DFT results

transition-state theory on rev-vdW-DF2//r2SCAN+rVV10 run on low-cristobalite SiO2(101) carrying 4.9 single (Q³) SiOH groups per 100 Å², reaction O-P(NMe2)2* + H2O → O-P(NMe2)(OH)* + HNMe2 (co-reactant's ligand exchange; following O-H* + P(NMe2)3 → O-P(NMe2)2* + HNMe2; the grafted P is bonded to one O of the surface), lateral cell size 1.63 nm² (remark: r2SCAN+rVV10 missed its lab check on barriers; a higher saddle may lie on the way; a lower path may exist) finished: common logarithm of the rate coefficient in s⁻¹ for reaction from the adsorbed state at T = 300 °C = 0.7, common logarithm of the rate coefficient in s⁻¹ for reaction from the adsorbed state at T = 400 °C = 2.6